Simulation summary

r²SCAN with half a core hole gives an O atom (neighbours Ga at 1.83 Å (which has 4 O), Ga at 1.86 Å (4 O), Zn at 2.02 Å (4 O)) in a-InGaZnO (In:Ga:Zn = 1:2:1) (pristine, quenched model 6, 1 eV broadening, energies calibrated against the measured ZnO peak) (remark: not checked against measurements; a learned potential made the glass) a X-ray absorption cross-section σ at O K-edge peak 1 of 3 of 0.99 Mb, an O K-edge XANES peak height (absolute cross section, 2nd of 3 peaks) of 1.19 Mb and an O K-edge NEXAFS cross section at the 3rd of 3 maxima of 0.45 Mb.
r2SCAN gives CdTe (space group F-43m) doped with 4.5×10²⁰ cm⁻³ Al occupying 3.12% of the Cd sublattice (periodically repeated neutral impurity, at the pure host's r2SCAN+rVV10 lattice constants, SOC not included) (remark: the same calculation in HSE06 missed its lab check) a calculated ΔEg on doping (host-like band edges) of -0.020 eV.